Calculated properties

Compound, Symmetry, System, Method, Computed electronic band gap [eV], experiment
cobalt phosphosulfide (CoPS), "P2₁/c, No. 14", "(010) surface plane, 13.4 Å slab", DFT-LDA, 0.00, "bulk CoPS (pyrite-type derivative, tetragonal): band gap = 0.4 eV (298 K)"
Zn₃Ni₂Ti₂, "R-3m, No. 166", "(10-11) surface plane, 10.7 Å slab", vdW-DF2, 0.00, -
Cs2CrF6, Fm-3m, "(110) surface, 12.6 Å film", HSE06 hybrid DFT, 2.85, -
Au₄Pd₃Y, "Immm, No. 71", "(010) surface plane, 10.3 Å slab", GGA-PBEsol, 0.00, -
Ga₄Se₃S, "Cm, No. 8", "two-dimensional structure, N = 2 layers", rev-vdW-DF2, 1.47, -
RhAsTe, "P2₁3, No. 198", -, GGA-PBEsol, 0.51, -
CdK₂GeO₄, "I-4, No. 82", "(100) surface plane, 14.7 Å slab", HSE06 hybrid DFT, 3.56, -
RuRh4, C2/m, -, HSE06 hybrid DFT, 0.00, -
PtK₂H₄, "P4₂/mnm, No. 136", -, HSE06 hybrid DFT, 4.40, -
AlMg₂NaS₄, "I-42m, No. 121", "(100) surface plane, 9.0 Å slab", HSE06 hybrid DFT, 3.01, -
PtPd8Sn2, -, "(001) film, about 12 Å thick (on the ordered crystal's own axes), with Ni for the outermost Pd", r2SCAN meta-GGA, 0.00, -
HgAg₂GeS₄, "I-4, No. 82", -, GW (G₀W₀@r²SCAN), 1.40, -
Nb₂PdS₂Se₄, "C2/m, No. 12", "two-dimensional structure, layer number N = 1", HSE06 hybrid DFT, 0.00, -
Pd₄PtRh, "C2/m, No. 12", "(001) surface plane, 4.2 Å slab", HSE06 hybrid DFT, 0.00, -
V3P, Pm-3n, -, r2SCAN meta-GGA, 0.00, -
Mo₃TaC₂N₂, "P-6m2, No. 187", "(11-20) surface plane, 7.2 Å slab", GGA-PBEsol, 0.00, -